Computed values

crystal	system	theory	remark	result
a-InGaZnO₄ obtained at a quenching rate of 3 K ps⁻¹	O atom (bonded to 1 In and 2 Ga at 1.83 to 2.16 Å) (the lower in coupling of 2 such), pristine, quenched model 1	r2SCAN	such values missed their lab check; a learned potential made the glass	¹⁷O quadrupolar coupling constant C_Q 4.13 MHz; electric field gradient asymmetry parameter 0.81
amorphous In-Ga-Zn oxide (In:Ga:Zn = 2:1:1)	O atom (bonded to 1 Ga and 2 Zn; 3.63 Å from the defect) at interstitial H (charge -1; as H on metal; nearest metals Ga at 1.7 Å, Ga at 1.7 Å, Ga at 2.8 Å, Ga at 3.1 Å and Zn at 3.3 Å)	HSE06 on r²SCAN geometries	such values missed their lab check; a learned potential made the glass; usually not the lowest form at this charge	¹⁷O quadrupolar coupling constant C_Q 5.72 MHz